Computed values

Mn5Ge3 (I4/mcm) | r2SCAN | electronic density of states at the Fermi level N(EF) 0.42 per eV per atom
orthorhombic Au2Pt2Y5 (Cmce) | r2SCAN | electronic density of states at the Fermi level N(EF) 0.73 per eV per atom
Mn4O7F (P1) | r2SCAN+U | electronic density of states at the Fermi level N(EF) 0.031 per eV per atom
Ca2Co2Sn2C (C2/m) | r2SCAN | electronic density of states at the Fermi level N(EF) 0.37 per eV per atom
Sc4Pt5 (P63/mcm) | r2SCAN | electronic density of states at the Fermi level N(EF) 0.45 per eV per atom
tetragonal AlPd3Sc4 (P4/mmm) | r2SCAN | electronic density of states at the Fermi level N(EF) 0.61 per eV per atom
tetragonal RhZrHf2 (P4/mmm) | r2SCAN | electronic density of states at the Fermi level N(EF) 0.86 per eV per atom
YAg2Al2 (I4/mmm) | r2SCAN | electronic density of states at the Fermi level N(EF) 0.44 per eV per atom